Calculated properties

Within ωB97M-V//ωB97X-D3(BJ) (ωB97X-V for some structures), the gas-phase abstraction by an O atom from Ru(C4H6)(PhEt) giving Ru(cyclo[C(CHCH₃)CHCHCHCHCH])(CH₂CHCHCH₂) and OH (PhEt: ethylbenzene) (remark: this method missed its lab check on activation energies; the saddle lies below the separated products) is found to have a H(TS) − H(separated reactants) at 298 K on the triplet (S = 1) surface of -107.7 kJ/mol.
Within PW6B95-D3(BJ)//ωB97X-D3(BJ), the gas-phase oxidative addition Rh(C₂H₄)₂(acac) + HF → RhH(C₂H₄)₂(acac)F (acac: acetylacetonate) (remark: the same calculation in ωB97M-V missed its lab check on activation energies) is found to have an activation enthalpy at 298 K relative to the separated reactants on the singlet surface of 159.1 kJ/mol.
Within r2SCAN-D4//ωB97X-D3(BJ), the gas-phase protolysis YCp3 + HI → YCp2I + CpH (remark: the same calculation in ωB97M-V missed its lab check on activation energies) is found to have an activation enthalpy at 298 K relative to the separated reactants on the singlet surface of -18.5 kJ/mol.
Within PW6B95-D3(BJ)//ωB97X-D3(BJ), the vapor-phase ligand metathesis of TaH₃(CH₃O)₂ with SiH₄ giving TaH₄(CH₃O) and SiH₃OCH₃ (remark: not checked against measurements; the saddle lies below the separated products) is found to have an activation enthalpy at 298 K relative to the separated reactants on the singlet surface of 48.3 kJ/mol.